First-principles data

r2SCAN+D3(BJ) run on orthorhombic Bi₄Te₃S₃ in Pmn2₁, orthorhombic finished: unit cell dimension a = 4.167 angstrom, b = 13.01 angstrom, lattice parameter c = 11.57 angstrom, D_calc = 6.961 g/cm3, mean NN distance = 2.758 angstrom, shortest Te nearest-neighbour distance = 2.895 angstrom
mBEEF run on AlTiZnGa in Pmmm finished: N(E) within ~0.2 eV of E_F = 0.291 states/eV per atom, average electron speed at the Fermi level = 6.590 10⁵ m/s
r²SCAN run on tetragonal CaMg₂Hg₂ in I4/mmm, tetragonal, in the CaMg₂Au₂ lattice finished: mean NN distance = 2.841 angstrom, average of the 5 shortest interatomic distances from the Hg site = 2.735 angstrom
GGA-PBEsol run on tetragonal Al₂GeS in I4̄2d, tetragonal, under biaxial strain of -0.5% in the (110) plane finished: lowest optical phonon frequency at Γ (imaginary shown as negative) = 86.25 cm-1
r2SCAN+D3(BJ) run on trigonal ZrTiGeS₆ in P3m1, trigonal finished: D_calc = 3.652 g/cm3, mean NN distance = 2.466 angstrom, unit cell dimension a = 3.500 angstrom, lattice parameter c = 17.32 angstrom, average of the 6 shortest interatomic distances from the Ge site = 2.433 angstrom
mBEEF run on La4S2TeSeH4 in C2/m finished: harmonic mean of the directional hole effective masses = 0.783 m0, energy of mixing ΔE_mix (reference states: La₂SSeH₂ and La₂STeH₂, both in space group P3̄m1) = 10.15 meV per atom
GGA-PBEsol run on Heusler Ni₂CuSb finished: ΔH_f = -0.12 eV per atom
EAM (force field) run on cubic WTa in Fd3̄m, cubic finished: average volume per atom = 16.8 Å^3/atom
r²SCAN run on monoclinic Ge₂STe₃ in Cm, monoclinic (remark: doubtful: it includes the strain energy of another functional's geometry) finished: ΔH_f = -0.09 eV per atom
GW (G₀W₀@PBE) run on MgZrIrAl in F-43m finished: calculated band gap E_g = 1.32 eV
MACE-MPA-0 (machine-learned potential) run on trigonal Li₂BaCaP₂ in P3̄m1, trigonal finished: lowest optical phonon frequency at Γ (imaginary shown as negative) = 85.65 cm-1
HSE run on cubic RhAsSe in P2₁3, cubic, in the RhAsTe lattice finished: calculated band gap E_g = 1.18 eV